DFT results

CsCrV₂O₇ (cesium chromium vanadium oxide) (P2/c, No. 13) was studied in r2SCAN+U, where its minimum vanadium–oxygen bond distance d_min equals 1.61 Å, its minimum chromium–oxygen bond distance d_min equals 1.94 Å and its minimum cesium–oxygen bond distance d_min equals 3.04 Å.
NH₄Co(HCO₂)Cl₂ (C2/c, No. 15) was studied in r2SCAN+U+rVV10, where its minimum nitrogen–hydrogen bond distance d_min equals 1.02 Å, its minimum hydrogen–carbon bond distance d_min equals 1.10 Å, its minimum carbon–oxygen bond distance d_min equals 1.26 Å, its minimum cobalt–oxygen bond distance d_min equals 2.08 Å and its minimum hydrogen–chlorine bond distance d_min equals 2.42 Å.
TiP3O9 (Cc) was studied in r2SCAN+U, where its minimum phosphorus–oxygen bond distance d_min equals 1.48 Å and its minimum titanium–oxygen bond distance d_min equals 1.99 Å.
Within DFT (r2SCAN), Ba₂CrTaS₆ (barium chromium tantalum sulfide) (R3̄m, No. 166) is found to have a minimum chromium–sulfur bond distance d_min of 2.40 Å, a minimum tantalum–sulfur bond distance d_min of 2.42 Å and a minimum barium–sulfur bond distance d_min of 3.36 Å.